## isolated neutral Hf–Re diatomic system, lowest electronic state found, spin-unrestricted
scalar-relativistic r²SCAN results
⟨S**2⟩ at r = 0.45 Å: 1.77
⟨S**2⟩ at r = 0.5 Å: 1.76
⟨S**2⟩ at r = 0.6 Å: 0.75
⟨S**2⟩ at r = 0.7 Å: 0.75
⟨S**2⟩ at r = 0.8 Å: 0.75
⟨S**2⟩ at r = 0.9 Å: 0.75

## an isolated pair of neutral Zr and Te atoms, lowest electronic state found, spin-unrestricted
scalar-relativistic r²SCAN results
⟨S**2⟩ at r = 0.8 Å: 0.00
⟨S**2⟩ at r = 0.9 Å: 0.00
⟨S**2⟩ at r = 1 Å: 0.00
⟨S**2⟩ at r = 1.1 Å: 0.00
⟨S**2⟩ at r = 1.2 Å: 2.01
⟨S**2⟩ at r = 1.3 Å: 2.01

## isolated neutral He–Mn diatomic system, lowest electronic state found, spin-unrestricted
scalar-relativistic r²SCAN results
⟨S**2⟩ at r = 0.25 Å: 3.75
⟨S**2⟩ at r = 0.3 Å: 3.75
⟨S**2⟩ at r = 0.35 Å: 1.44
⟨S**2⟩ at r = 0.4 Å: 1.30
⟨S**2⟩ at r = 0.45 Å: 1.14
⟨S**2⟩ at r = 0.5 Å: 1.01

## isolated neutral Se–Mo diatomic system, lowest electronic state found, spin-unrestricted
scalar-relativistic r²SCAN results
⟨S**2⟩ at r = 0.3 Å: 1.00
⟨S**2⟩ at r = 0.35 Å: 0.00
⟨S**2⟩ at r = 0.4 Å: 0.00
⟨S**2⟩ at r = 0.45 Å: 2.01
⟨S**2⟩ at r = 0.5 Å: 2.00
⟨S**2⟩ at r = 0.6 Å: 0.00

## isolated neutral Y–Tl diatomic system, lowest electronic state found, spin-unrestricted
scalar-relativistic r²SCAN results
⟨S**2⟩ at r = 0.8 Å: 0.00
⟨S**2⟩ at r = 0.9 Å: 0.00
⟨S**2⟩ at r = 1 Å: 0.00
⟨S**2⟩ at r = 1.1 Å: 0.00
⟨S**2⟩ at r = 1.2 Å: 2.01
⟨S**2⟩ at r = 1.3 Å: 2.01

## isolated neutral Y–La diatomic system, lowest electronic state found, spin-unrestricted
scalar-relativistic r²SCAN results
⟨S**2⟩ at r = 0.8 Å: 2.01
⟨S**2⟩ at r = 0.9 Å: 2.02
⟨S**2⟩ at r = 1 Å: 2.01
⟨S**2⟩ at r = 1.1 Å: 2.05
⟨S**2⟩ at r = 1.2 Å: 2.03
⟨S**2⟩ at r = 1.3 Å: 6.01

## isolated neutral Ga–Sb diatomic system, lowest electronic state found, spin-unrestricted
scalar-relativistic r²SCAN results
⟨S**2⟩ at r = 2.2 Å: 2.01
⟨S**2⟩ at r = 2.4 Å: 2.02

## isolated neutral Ca–Cr diatomic system, lowest electronic state found, spin-unrestricted
scalar-relativistic r²SCAN results
⟨S**2⟩ at r = 0.2 Å: 0.00
⟨S**2⟩ at r = 0.25 Å: 0.00
⟨S**2⟩ at r = 0.3 Å: 0.00
⟨S**2⟩ at r = 0.35 Å: 0.00
⟨S**2⟩ at r = 0.4 Å: 0.00
⟨S**2⟩ at r = 0.45 Å: 0.00

## isolated neutral Mg–Te diatomic system, lowest electronic state found, spin-unrestricted
scalar-relativistic r²SCAN results
⟨S**2⟩ at r = 2 Å: 0.00
⟨S**2⟩ at r = 2.2 Å: 0.00
⟨S**2⟩ at r = 2.4 Å: 0.00

## isolated neutral O–Hg diatomic system, lowest electronic state found, spin-unrestricted
scalar-relativistic r²SCAN results
⟨S**2⟩ at r = 1.8 Å: 0.00
⟨S**2⟩ at r = 2 Å: 2.02

## an isolated pair of neutral Sr and Nb atoms, lowest electronic state found, spin-unrestricted
scalar-relativistic r²SCAN results
⟨S**2⟩ at r = 0.3 Å: 0.75
⟨S**2⟩ at r = 0.35 Å: 0.75
⟨S**2⟩ at r = 0.4 Å: 0.75
⟨S**2⟩ at r = 0.45 Å: 0.76
⟨S**2⟩ at r = 0.5 Å: 0.76
⟨S**2⟩ at r = 0.6 Å: 0.76

## isolated neutral Mn–Ru diatomic system, lowest electronic state found, spin-unrestricted
scalar-relativistic r²SCAN results
⟨S**2⟩ at r = 0.25 Å: 0.75
⟨S**2⟩ at r = 0.3 Å: 0.76
⟨S**2⟩ at r = 0.35 Å: 0.76
⟨S**2⟩ at r = 0.4 Å: 0.76
⟨S**2⟩ at r = 0.45 Å: 0.76
⟨S**2⟩ at r = 0.5 Å: 0.76

## isolated neutral C–Al diatomic system, lowest electronic state found, spin-unrestricted
scalar-relativistic r²SCAN results
⟨S**2⟩ at r = 0.07 Å: 0.75
⟨S**2⟩ at r = 0.1 Å: 0.75
⟨S**2⟩ at r = 0.125 Å: 0.75
⟨S**2⟩ at r = 0.15 Å: 0.75
⟨S**2⟩ at r = 0.2 Å: 0.75
⟨S**2⟩ at r = 0.25 Å: 0.76

## isolated neutral Ne–Hf diatomic system, lowest electronic state found, spin-unrestricted
scalar-relativistic r²SCAN results
⟨S**2⟩ at r = 3.25 Å: 2.02

## an isolated pair of neutral Ga and Bi atoms, lowest electronic state found, spin-unrestricted
scalar-relativistic r²SCAN results
⟨S**2⟩ at r = 2.4 Å: 2.02

## isolated neutral Br–Sb diatomic system, lowest electronic state found, spin-unrestricted
scalar-relativistic r²SCAN results
⟨S**2⟩ at r = 0.7 Å: 2.02
⟨S**2⟩ at r = 0.8 Å: 2.02
⟨S**2⟩ at r = 0.9 Å: 2.01
⟨S**2⟩ at r = 1 Å: 2.01
⟨S**2⟩ at r = 1.1 Å: 2.01
⟨S**2⟩ at r = 1.2 Å: 2.01

## isolated neutral Na–P diatomic system, lowest electronic state found, spin-unrestricted
scalar-relativistic r²SCAN results
⟨S**2⟩ at r = 2.4 Å: 2.02

## isolated neutral K–Y diatomic system, lowest electronic state found, spin-unrestricted
scalar-relativistic r²SCAN results
⟨S**2⟩ at r = 0.25 Å: 2.03
⟨S**2⟩ at r = 0.3 Å: 2.19
⟨S**2⟩ at r = 0.35 Å: 2.03
⟨S**2⟩ at r = 0.4 Å: 0.00
⟨S**2⟩ at r = 0.45 Å: 0.00
⟨S**2⟩ at r = 0.5 Å: 0.00

## isolated neutral Br–La diatomic system, lowest electronic state found, spin-unrestricted
scalar-relativistic r²SCAN results
⟨S**2⟩ at r = 1.3 Å: 6.01
⟨S**2⟩ at r = 1.4 Å: 2.48
⟨S**2⟩ at r = 1.5 Å: 2.01
⟨S**2⟩ at r = 1.6 Å: 2.01
⟨S**2⟩ at r = 1.8 Å: 2.00
⟨S**2⟩ at r = 2 Å: 2.00

## isolated neutral F–Se diatomic system, lowest electronic state found, spin-unrestricted
scalar-relativistic r²SCAN results
⟨S**2⟩ at r = 0.15 Å: 0.75
⟨S**2⟩ at r = 0.2 Å: 0.75
⟨S**2⟩ at r = 0.25 Å: 0.76
⟨S**2⟩ at r = 0.3 Å: 0.75
⟨S**2⟩ at r = 0.35 Å: 0.75
⟨S**2⟩ at r = 0.4 Å: 0.75

## isolated neutral Rb–W diatomic system, lowest electronic state found, spin-unrestricted
scalar-relativistic r²SCAN results
⟨S**2⟩ at r = 0.8 Å: 0.75
⟨S**2⟩ at r = 0.9 Å: 0.75
⟨S**2⟩ at r = 1 Å: 3.76
⟨S**2⟩ at r = 1.1 Å: 0.76
⟨S**2⟩ at r = 1.2 Å: 0.76
⟨S**2⟩ at r = 1.3 Å: 3.76

## an isolated pair of neutral Au and Tl atoms, lowest electronic state found, spin-unrestricted
scalar-relativistic r²SCAN results
⟨S**2⟩ at r = 1 Å: 2.01
⟨S**2⟩ at r = 1.1 Å: 2.01
⟨S**2⟩ at r = 1.2 Å: 2.01
⟨S**2⟩ at r = 1.3 Å: 2.01
⟨S**2⟩ at r = 1.4 Å: 2.01
⟨S**2⟩ at r = 1.5 Å: 2.01

## isolated neutral Ge–Cs diatomic system, lowest electronic state found, spin-unrestricted
scalar-relativistic r²SCAN results
⟨S**2⟩ at r = 0.7 Å: 3.77
⟨S**2⟩ at r = 0.8 Å: 0.77
⟨S**2⟩ at r = 0.9 Å: 0.76
⟨S**2⟩ at r = 1 Å: 0.76
⟨S**2⟩ at r = 1.1 Å: 0.76
⟨S**2⟩ at r = 1.2 Å: 0.76

## isolated neutral Ge–Tl diatomic system, lowest electronic state found, spin-unrestricted
scalar-relativistic r²SCAN results
⟨S**2⟩ at r = 0.8 Å: 0.75
⟨S**2⟩ at r = 0.9 Å: 0.75
⟨S**2⟩ at r = 1 Å: 0.76
⟨S**2⟩ at r = 1.1 Å: 0.76
⟨S**2⟩ at r = 1.2 Å: 0.76
⟨S**2⟩ at r = 1.3 Å: 0.76